r2SCAN meta-GGA predicts that S substituting for Ni at the metastable form of the coincidence interface of NiAl(110) with N-terminated wurtzite AlN(000-1) (one solute atom per 0.93 nm², matched at 8:11 surface cells, rotated by 12.4°, AlN strained by 3.7% and -2.7%) (remark: this method missed its lab check; an idealized interface, with no sites tried inside the AlN; the clean interface may be only metastable; a lower, rearranged form isn't counted; the conductor would break within itself first; the fracture surfaces are metastable; includes a transfer of charge that parted faces wouldn't have) has a Δ(2γ_int) per solute atom in the Rice-Wang model, solute on the AlN fracture surface (negative = embrittling) of -1.48 eV and a W_sep(segregated) − W_sep(clean) per unit area, solute on the AlN fracture surface of -0.26 J/m^2.

DFT (PBEsol) gives Bi dopant at the fcc-Cu Σ17[001](410) STGB (one solute atom per 0.79 nm²) (remark: only its sign in r2SCAN was checked against measurements) a change in ideal work of separation per segregant atom, Rice-Wang thermodynamic model, segregant at its most favourable site on either fracture surface (negative if embrittling) of -1.32 eV.

DFT (PBEsol) gives Mn segregant at the Σ3 (112)[1-10] STGB in bcc Mo (one solute atom per 0.73 nm²) (remark: only its sign in r2SCAN was checked against measurements) a change in ideal work of separation per segregant atom, Rice-Wang thermodynamic model, segregant at its most favourable site on either fracture surface (negative if embrittling) of -0.24 eV.

RPBE gives Ag at the Σ11 (113)[1-10] symmetric tilt grain boundary in fcc Ir (one solute atom per 0.86 nm²) (remark: only its sign in r2SCAN was checked against measurements) a ΔW_sep per solute atom (Rice-Wang), as-cleaved solute site, negative for embrittlement of -1.38 eV.

RPBE gives tantalum segregated at the Cu(111)∥Ru(0001) coincidence interface (one solute atom per 0.72 nm², matched at 13:12 surface cells, rotated by 16.1°, Ru strained by -2.7% and -2.7%) (remark: the same calculation in r2SCAN missed its lab check; an idealized interface, with no sites tried inside the Ru; the conductor would break within itself first) a Rice-Wang change in work of separation per solute atom, solute on the Cu fracture surface (negative if embrittling) of 1.06 eV.

RPBE predicts that B at the coherent Ir(111)/Ru(0001) interface (one solute atom per 0.77 nm², matched at 1:1 surface cells, rotated by 0°, Ru strained by 0.5% and 0.5%) (remark: the same calculation in r2SCAN missed its lab check; an idealized interface, with no sites tried inside the Ru; the conductor would break within itself first) has a Rice-Wang change in work of separation per solute atom, solute on the Ir fracture surface (negative if embrittling) of -0.89 eV.

r2SCAN meta-GGA predicts that Cl segregated to the coincidence interface between Ir(111) and N-terminated wurtzite AlN(000-1) (one solute atom per 0.77 nm², matched at 4:3 surface cells, rotated by 30°, AlN strained by 1% and 1%) (remark: this method missed its lab check; an idealized interface, with no sites tried inside the AlN) has a Rice-Wang change in work of separation per solute atom, solute on the Ir fracture surface (negative if embrittling) of -4.18 eV and a change in ideal work of separation per area, solute remaining on the Ir surface of -0.87 J/m^2.

DFT (PBEsol) predicts that Mn at the coherent Rh(111)/Ru(0001) interface (one solute atom per 0.75 nm², matched at 1:1 surface cells, rotated by 0°, Ru strained by -0.6% and -0.6%) (remark: the same calculation in r2SCAN missed its lab check; an idealized interface, with no sites tried inside the Ru; the conductor would break within itself first) has a Rice-Wang change in work of separation per solute atom, solute on the Ru fracture surface (negative if embrittling) of 1.03 eV.

DFT (PBEsol) gives the Σ5 (310)[001] symmetric tilt coincidence-site-lattice boundary in CsCl-type IrAl with Mn occupying the Ir site (one solute atom per 0.85 nm²) (remark: not checked against measurements) a change in ideal work of separation per segregant atom, Rice-Wang thermodynamic model, segregant at its most favourable site on either fracture surface (negative if embrittling) of -0.49 eV.

DFT (PBEsol) predicts that W at the Σ5 (310)[001] symmetric tilt grain boundary in fcc Rh (one solute atom per 0.91 nm²) (remark: only its sign in r2SCAN was checked against measurements) has a change in ideal work of separation per segregant atom, Rice-Wang thermodynamic model, segregant at its most favourable site on either fracture surface (negative if embrittling) of -0.14 eV.

r2SCAN meta-GGA predicts that interstitial F atom at the (131) twin interface of TiSi2 (C54) (one solute atom per 0.73 nm², with a the shortest axis and c the longest) (remark: not checked against measurements) has a change in ideal work of separation per segregant atom, Rice-Wang thermodynamic model, segregant at its most favourable site on either fracture surface (negative if embrittling) of -3.62 eV, a ΔW_sep (solute at its lowest-energy fracture-surface site) of -0.79 J/m^2 and a surface segregation energy from an interstitial site in bulk TiSi2, solute at its most stable site on either fracture surface (negative if bound) of -4.63 eV.

DFT (PBEsol) gives C on an interfacial Si site (coincidence interface, Si-terminated CoSi2(111) / Ta-terminated WC-type TaN(0001)) (one solute atom per 0.86 nm², matched at 7:12 surface cells, rotated by 10.9°, TaN strained by -2.2% and -2.2%) (remark: the same calculation in r2SCAN missed its lab check; an idealized interface, with no sites tried inside the TaN; the conductor would break within itself first) a Δ(2γ_int) per solute atom in the Rice-Wang model, solute on the TaN fracture surface (negative = embrittling) of 0.88 eV.